DFT results

[r2SCAN meta-GGA] ScVN2 [R-3m]: magnetic moment per atom = 0.00 μB/atom
[DFT (PBE)] Li2SnTeO6 [Pnn2]: magnetic moment per atom = 0.00 μB/atom
[r²SCAN+U] K2V5O10 [C2/m]: magnetic moment per atom = 0.41 μB/atom
[r2SCAN meta-GGA] BaCaMgTe2Se [Cmcm]: magnetic moment per atom = 0.00 μB/atom
[r²SCAN+U] K4Cr3F12 [P4/mmm]: magnetic moment per atom = 0.21 μB/atom
[HSE06 hybrid DFT] Rb2ZrF6 [P-3m1]: magnetic moment per atom = 0.00 μB/atom
[r²SCAN+U] Cs2VBr4 [Imma]: magnetic moment per atom = 0.00 μB/atom
[r²SCAN+rVV10] Rb4S3 [Pmmm]: magnetic moment per atom = 0.00 μB/atom
[r2SCAN meta-GGA] La2MoO6 [P21/c]: magnetic moment per atom = 0.00 μB/atom
[r²SCANh] LiCaN [F-43m]: magnetic moment per atom = 0.00 μB/atom
[r2SCAN meta-GGA] Hf3Pt3Al2 [P63/mcm]: magnetic moment per atom = 0.00 μB/atom
[rev-vdW-DF2] Sc2GeCl2 [R-3m]: magnetic moment per atom = 0.00 μB/atom
[r²SCAN+rVV10] Rb2HfI6 [P-3m1]: magnetic moment per atom = 0.00 μB/atom
[r2SCAN meta-GGA] Cs2PdCl2F4 [I4/mmm]: magnetic moment per atom = 0.00 μB/atom
[r²SCAN+U] Ba2Fe2O5 [P4/mmm]: magnetic moment per atom = 0.00 μB/atom
[r2SCAN meta-GGA] CuAlCl4 [P-42c]: magnetic moment per atom = 0.00 μB/atom
[DFT (PBE)] Li4Au3I13 [P23]: magnetic moment per atom = 0.00 μB/atom
[r2SCAN meta-GGA] RbAgZnBr4 [I-4]: magnetic moment per atom = 0.00 μB/atom
[r2SCAN meta-GGA] LiLuF4 [I41/a]: magnetic moment per atom = 0.00 μB/atom
[LAK] half-Heusler LiMgP [F-43m]: magnetic moment per atom = 0.00 μB/atom
[r²SCAN+U] CaFe2O4-type LiFeTiO4 [Pnma]: magnetic moment per atom = 0.00 μB/atom; vs measured: LiFeTiO4 (spinel, Fd-3m): saturation moment per atom = 0.011 μB (not the sample quenched from 1000 C)
[r2SCAN meta-GGA] Zr6Pd2Pt [I4/mcm]: magnetic moment per atom = 0.00 μB/atom
[r²SCAN+rVV10] Li3Y2P3 [R-3m]: magnetic moment per atom = 0.00 μB/atom
[r²SCAN+rVV10] NaLiPdO2 [Imm2]: magnetic moment per atom = 0.00 μB/atom